Calculated properties

α-cristobalite SiO2(101) with 4.9 F per nm², after adsorbing 4.9 HF per nm², 1.63 nm² cell
functional: r2SCAN+rVV10
remark: a rebuilt layer, which a real surface needn't reach; from a provisional projection
bond-averaged F-Si ICOHP for added F atoms with Si coordination number 1: -9.04 eV
mean ICOBI per F–Si bond, added F with 1 Si neighbors: 0.67

F/Si(100), coverage 8.5 F nm⁻², adsorbed on the clean p(2×2) buckled-dimer reconstruction, 1.18 nm² slab cell
functional: r2SCAN+rVV10
remark: a rebuilt layer, which a real surface needn't reach; from a provisional projection
bond-averaged F-Si ICOHP for added F atoms with Si coordination number 1: -8.29 eV
mean ICOBI per F–Si bond, added F with 1 Si neighbors: 0.67